With WC, we obtain for ZrPdTe$_{4}$ in C2/m, monoclinic (remark: doubtful: it includes the strain energy of another functional's geometry) an energy of mixing ΔE$_{mix}$ (reference states: PdTe$_{2}$ and ZrTe$_{2}$, both in space group P-3m1) of 104.4 meV per atom.